Calculated properties

crystal, case, method, remark, length of the newly formed Zr-O bond in the product [Å]
hydroxylated wurtzite ZnO(0001) with 5.6 bridging OH/nm², "reaction O-H* + ZrCl4 → O-ZrCl3* + HCl (first ligand exchange), surface supercell of 1.08 nm²", r2SCAN+rVV10, the polar slab has an unscreened field, 1.83
OH-terminated amorphous SiO2 (4.1 OH/nm²), "reaction O-H* + O-Zr(C5H5)(NMe2)2* → (O)2Zr(C5H5)(NMe2)* + HNMe2 (later ligand exchange; following O-H* + ZrCp(NMe2)3 → O-Zr(C5H5)(NMe2)2* + HNMe2; the grafted Zr is bonded to one O of the surface), surface supercell of 1.45 nm²", r2SCAN+rVV10, one patch of a glass that a learned potential made, 2.04
hydroxylated m-ZrO2(-111) with 4.5 bridging OH groups per nm², "reaction OH* + CF3COOH → O2CCF3* + H2O (surface group's replacement), surface supercell of 1.33 nm²", r2SCAN+rVV10, the product isn't quite the equation's, 2.28
OH-terminated amorphous HfO2 (6.7 OH/nm²), "reaction O-H* + ZrCl4 → O-ZrCl3* + HCl (first ligand exchange), surface supercell of 1.19 nm²", r2SCAN+rVV10, one patch of a glass that a learned potential made, 1.88